First-principles data

gaseous SnMe3F⁺ (doublet, cation of: fluorotrimethyltin) was studied in ωB97X-D3(BJ), where its widest C–Sn–F angle equals 109 °.